At the PBEsol level, a lead-for-aluminum substitution (Pb_Al) (3-fold site) in Al2 C5 Hf2 Si2 (space group #160) (1 in 8) shows a substitution energy E_sub of 5.99 eV.
According to r²SCAN, Al substituting for Ga (10-fold site) in Mg6Ga5N (space group R-3c) (1 in 10) has a substitution energy E_sub of 0.41 eV.
At the LDA level, a bromine-for-tellurium substitution (Br_Te) (site 2 of 4) in Cd5 Hg3 Se2 Te6 (space group #25) (1 in 12) (remark: doubtful: it includes the strain energy of another functional's geometry) shows a substitution energy E_sub of -0.25 eV.
At the r²SCAN+rVV10 level, a tin-for-phosphorus substitution (Sn_P) (site 5 of 6) in B1 Ga4 In1 P6 (space group #156) (1 in 24) (remark: doubtful) shows a substitution energy E_sub of 2.50 eV.
According to vdW-DF3-opt1, an aluminum-for-zinc substitution (Al_Zn) (site 4 of 7) in Cd1 S8 Zn7 (space group #6) (1 in 14) (remark: doubtful: it includes the strain energy of another functional's geometry) has a substitution energy E_sub of 0.83 eV.
According to HSE06, Co substituting for Fe in FeIr2 (space group P-3m1) (1 in 9) has a substitution energy E_sub of -0.27 eV.
At the PBEsol level, a germanium-for-aluminum substitution (Ge_Al) (next to 4 Ag and 8 Al) in Ag6 Al5 (space group #8) (1 in 15) shows a substitution energy E_sub of 0.36 eV.
According to r²SCAN, a substitutional Rb impurity at the K site in Sr₂NaKCl₆ (space group R3, No. 146) (on 1 of 4 sublattice sites) has a substitution energy E_sub of 0.05 eV.
At the LDA level, a tellurium-for-antimony substitution (Te_Sb) (site 3 of 3) in As1 Ga7 Sb6 (space group #44) (1 in 12) (remark: doubtful: it includes the strain energy of another functional's geometry) shows a substitution energy E_sub of 0.24 eV.
According to MACE-MPA-0 (machine-learned potential), a lanthanum-for-barium substitution (La_Ba) (site 1 of 2) in 6H-barium ruthenate (1 in 6) has a substitution energy E_sub of -1.74 eV.
At the HSE06 level, a zinc-for-thallium substitution (Zn_Tl) in Br6 Tl2 Zr1 (space group #12) (1 in 8) (remark: doubtful: it includes the strain energy of another functional's geometry) shows a substitution energy E_sub of 1.83 eV.
At the PET-MAD-S 1.6 (machine-learned potential) level, a calcium-for-barium substitution (Ca_Ba) in Ag2 Ba1 Sn2 (space group #139) (1 in 5) shows a substitution energy E_sub of 0.83 eV.
At the PBEsol level, a silver-for-magnesium substitution (Ag_Mg) in La1 Mg1 Sn1 (space group #194) (1 in 12) shows a substitution energy E_sub of -0.07 eV.
According to r²SCAN+rVV10, Au substituting for V in V2GaC (space group P63/mmc) (1 in 16) has a substitution energy E_sub of 3.74 eV.
At the PBEsol level, Ge substituting for Si in YMo2Si2C (space group P4/mmm) (1 in 16) shows a substitution energy E_sub of 0.31 eV.
According to PET-OMat-S (machine-learned potential), an arsenic-for-antimony substitution (As_Sb) (site 2 of 3) in Al1 In5 Sb6 (space group #115) (1 in 24) has a substitution energy E_sub of -0.25 eV.